Calculated properties

r2SCAN predicts that Y12Ni6Sn (No. 204) has a Fermi-level DOS projected onto Y 4d orbitals (per eV per Y atom) of 0.85, a Fermi-level DOS projected onto Ni 3d orbitals (per eV per Ni atom) of 0.43, a Fermi-level DOS projected onto Sn 5s orbitals (per eV per Sn atom) of 0.015 and a Fermi-level DOS projected onto Sn 5p orbitals (per eV per Sn atom) of 0.36. r2SCAN predicts that Sc6CrRh5 (No. 71) has an intraband plasma frequency of 3.09 eV, a vF,rms of 4.82 ×10⁵ m/s, a resistivity–mean free path product (ρλ) of 27.0 ×10⁻¹⁶ Ω m², an ωp,min of 2.87 eV, a maximum plasma frequency of 3.40 eV and a ρλ product along the best axis of 21.6 ×10⁻¹⁶ Ω m².